Computed values

formula; space group; theory; remark; energy of formation [eV per atom]
ZrAlSe; P4/nmm, tetragonal; LDA; -; -0.94
SiGe₅N₈; Cc, monoclinic; r²SCAN+D3(BJ)-ATM; -; -0.39
CaNiAlSi2; I-4m2; MACE-MPA-0 (machine-learned potential); -; -0.53
BaSrCa₂Sn₂; Pmn2₁, orthorhombic; SevenNet-l3i5+D3(BJ) (machine-learned potential); -; -0.74
Nb₂CuAg₃; P-6m2, hexagonal; rSCAN; doubtful: it includes the strain energy of another functional's geometry; 0.21
Cs₂PoBr₂Cl₄; I4/mmm, tetragonal; PBEsol; -; -1.41
HgGaI4; P-1; rVV10; -; -0.72
NaGaSi; P6₃/mmc, hexagonal; PBEsol; -; -0.06